Computed values

Formula & Space group & System & Theory & Remark & Result \\
\hline
IMoS & F$\bar{4}$3m & - & hybrid DFT (HSE06) & - & calculated smallest direct band-gap energy E$_g$,dir 1.95 eV \\
ordered InTe$_{0.5}$S$_{2.5}$ & P1 & - & r2SCAN+rVV10, without spin-orbit coupling, averaged at 300 K, over all directions & - & ⟨m$_h$*⟩ 2.95 m_e \\
InGa3O6 & Cm & - & DFT (r2SCAN) & - & shear modulus 56 GPa; Young's modulus E 141 GPa \\
2H-carborundum & - & Ga interstitial & a hydrogen-like model (on r2SCAN's band mass) & a hydrogen-like estimate & donor level below the CBM 0.05 eV \\
AgCd2AlTe4 & I-42m & (110) surface & HSE06, as a correction to r2SCAN+rVV10 & about 0.3 eV less on a face of like energy & ionization energy I from DFT-HSE06 5.70 eV; E$_{vac}$ − E$_C$ (HSE06) 3.73 eV \\
LiCaMgSiN3 & C2/m & - & r2SCAN+rVV10 & - & atomic volume 11.5 Å³/atom \\
Os$_2$ScZr & Fm$\bar{3}$m & - & DFT (r2SCAN) & - & shear modulus 99 GPa; Young's modulus E 254 GPa \\
Hf3Se2 & I4/mmm & (001) surface & r2SCAN+rVV10 & - & surface energy 0.26 J/m^2 \\
Cl$_3$TeZn$_2$ & P2$_1$/c & - & hybrid DFT (HSE06) & - & calculated smallest direct band-gap energy E$_g$,dir 3.50 eV \\
As$_7$Bi$_8$MoS$_{24}$ & P1 & - & HSEsol & - & net magnetization 0.00 μB per atom \\
GeO$_5$SrTi & P2$_1$/c & - & DFT (r2SCAN) & - & ΔE$_f$ -2.86 eV atom⁻¹ \\
Hf$_7$O$_{32}$WZn$_{16}$ & C2/m & - & DFT (r2SCAN) & - & shear modulus 47 GPa; Young's modulus E 124 GPa \\
Dy$_2$InTe & P4/mmm & - & DFT (r2SCAN) & - & atomic volume 27.1 Å³/atom \\
BNi$_6$Si$_2$ & P$\bar{6}$2m & (11$\bar{2}$1) facet & DFT (r2SCAN) & on the NiB side of (11−21), S next to Ni, H to B and Ni & H$_2$S dissociated-state energy with the fragments next to each other (r2SCAN meta-GGA) -2.00 eV \\
chalcopyrite zinc tin antimonide & - & (110) facet & RPA, on RPBE's structures & - & OH adsorption energy E$_{ads}$ calculated within the random-phase approximation (RPA) 0.08 eV \\
CuGa$_5$O$_8$ & F$\bar{4}$3m & - & DFT (r2SCAN) & - & bulk modulus B$_0$ 188 GPa \\
BaWN3 & P21/c & - & DFT (r2SCAN) & - & crystallographic density D$_x$ 7.18 g cm⁻³; decomposition energy ΔE$_d$ (compound minus competing phases) 39 meV per atom; atomization energy per atom 5.66 eV atom⁻¹ \\
CuFNbO$_3$ & P$\bar{1}$ & - & r2SCAN+U & - & maximum local moment m$_{max}$ 0.75 μB; spontaneous magnetization 0.00 T; energy advantage of parallel spin alignment over the best alternative arrangement -5 meV per magnetic atom \\
InSb$_3$Se$_6$ & R3m & - & HSE06+D3 & - & atomic volume 25.2 Å³/atom \\
AlBNa$_2$O$_4$ & I$\bar{4}$ & no spin & DFT (r2SCAN) & - & atomic volume 10.3 Å³/atom \\
AuILa & P$\bar{3}$m1 & - & hybrid DFT (HSE06) & - & calculated energy gap 0.00 eV \\
Te$_2$Ti$_3$ & I4/mmm & - & r2SCAN+rVV10 & - & ΔE$_f$ -0.64 eV atom⁻¹ \\
Bi$_2$SeY$_3$ & P$\bar{3}$m1 & - & r2SCAN+rVV10 & - & net magnetization 0.00 μB per atom \\
SbSnTl$_2$ & P4mm & (103) facet & DFT (r2SCAN) & - & surface energy 0.29 J/m^2 \\
AuPd$_2$Sn$_2$ & P3m1 & (11$\bar{2}$0) facet & the study of adsorption in the RPA (on RPBE's orbitals and structures) & - & ΔE$_{RPA}$(top − best non-top site) for CO -0.13 eV; RPA site energy difference for adsorbed H (atop minus most favorable other site) 0.23 eV \\
Ag$_2$SiTe$_4$Zn & I$\bar{4}$2m & - & HSE06+D3 & - & atomic volume 28.5 Å³/atom \\
B2 BeCo & - & - & DFT (r2SCAN) & - & shear modulus 119 GPa; Young's modulus E 299 GPa \\
ordered Ag$_2$GeTe$_{0.25}$SeS$_{1.75}$ & P1 & - & DD-r2SCANH with spin-orbit coupling & - & calculated energy gap 1.43 eV \\
orthorhombic perovskite CaO$_3$Os & - & - & DFT (r2SCAN) & - & atomic volume 11.5 Å³/atom \\
Y2Ge2O7 & P43212 & - & hybrid DFT (HSE06) & - & calculated energy gap 5.83 eV \\
IrPt & R$\bar{3}$m & - & r2SCAN+D4 & - & ΔE$_f$ 0.03 eV atom⁻¹ \\
ordered W$_{0.5}$Mo$_{0.5}$ & Fd$\bar{3}$m & - & DFT (r2SCAN) & - & ΔE$_f$ 0.00 eV atom⁻¹ \\